Simulation summary

According to r2SCAN+rVV10, the reaction O-H* + HfCp(NMe2)3 → O-Hf(C5H5)(NMe2)2* + HNMe2 (HfCp(NMe2)3 = (cyclopentadienyl)tris(dimethylamido)hafnium) at a full inhibitor layer of 1,2,4-triazole (bound by triazole + OH* → C2H2N3* + H2O; 3.4 per nm²), less one molecule per cell, on amorphous SiO₂ surface bearing 4.1 OH groups per nm² (lateral cell area: 1.45 nm²) (remark: not checked against measurements; from a constrained structure, not a true saddle; one patch of a glass that a learned potential made; the slab has a lower form) has an ETS − E(separated reactants) of -0.58 eV, an energy barrier with respect to the adsorbed state of 0.34 eV and a shift of the transition-state energy by the inhibitor, inhibited less uninhibited surface, each at its best site of 1.01 eV.

At the r2SCAN+rVV10 level, the reaction [C4H8O]H* + Hf(NMe2)4 → [C4H8O]Hf(NMe2)3* + HNMe2 (Hf(NMe2)4 = tetrakis(dimethylamido)hafnium) at a full inhibitor layer of butanal (bound by butanal + H* → C4H9O*; 3.0 per nm²) on m-ZrO₂(1̄11) hydroxylated with 4.5 bridging OH nm⁻² (lateral cell area: 1.33 nm²) (remark: not checked against measurements; the top may be a constrained point on the way into the layer) shows an ETS − E(separated reactants) of -0.06 eV.